* α-cristobalite SiO2(101) with 4.9 single silanols per nm², band of the antisymmetric Hf-N stretch of N bonded to two C and Hf (mixed with the rock of CH3 bonded to N; symmetric N-C stretch of CH3 bonded to N; one mode per cell) at the reacting site after the step Ge-O-H* + Hf(NMe2)4 → Ge-O-Hf(NMe2)3* + HNMe2 (earlier: GeCl4 binds at O-H and loses Cl as HCl, then H2O replaces the grafted group's Cl with OH, releasing HCl (three times)), 1.6 nm² cell: r2SCAN+rVV10 (remark: the product may have lower forms) ⟨d⟩ of the stretching bonds 2.029 angstrom, bond-projected interatomic force constant in Cartesian coordinates 18.2 eV/Å², band composition (share of the assigned motion) 42 %